compound	symmetry	case	theory	remark	result
Mn40Fe15Be	P1	-	r2SCAN meta-GGA	-	average volume per atom 12.8 A^3/atom
Li3Mg2NbO6	Fddd	-	r2SCAN meta-GGA	-	heat of formation -2.76 eV per atom
RaCaTi2O6 (310) surface	Pm-3m	-	r2SCAN+rVV10	perhaps lowered by a distortion	surface formation energy 1.25 J/m^2
Bi4O7	P-1	(110) surface, slab: large	the study of adsorption in HSE06 (starting from r2SCAN's structures)	-	HSE06 ΔE_ads(H) -1.19 eV
Fe3Al8 (10-1) surface	C2/c	-	r2SCAN meta-GGA	-	electron work function 3.46 eV
V16Cd8C11	R-3m	-	r2SCAN meta-GGA	-	volumetric mass density 7.09 g/cc; E_compound − E_competing phases 35 meV per atom; cohesive energy 5.21 eV per atom; DOS at E_F 0.45 per eV per atom
LaMgSiO4F	C2/c	-	r2SCAN meta-GGA	-	heat of formation -3.51 eV per atom
VAsO5	P212121	-	r2SCAN+U	-	volumetric mass density 3.77 g/cc; E_compound − E_competing phases 85 meV per atom